Task: estimate the r2SCAN+U+rVV10 result for tetragonal Br5ClTl2V in I4mm.
Answer: maximum sphere-projected spin moment 1.00 Bohr magnetons

Task: estimate the r2SCAN+U result for MgFeO(PO4) in Cc.
Answer: maximum sphere-projected spin moment 3.87 Bohr magnetons and stabilization energy of the best altermagnetic state over the best competing magnetic state -1.3 meV per magnetic atom

Q: What does r2SCAN+U give for Tl3Cu2O4 in C2/c?
A: The maximum sphere-projected spin moment is 0.60 Bohr magnetons and the stabilization energy of the best altermagnetic state over the best competing magnetic state is -28 meV per magnetic atom.

Q: What does r²SCAN give for rhombohedral AlCFe3 in R-3m?
A: The maximum sphere-projected spin moment is 2.13 Bohr magnetons.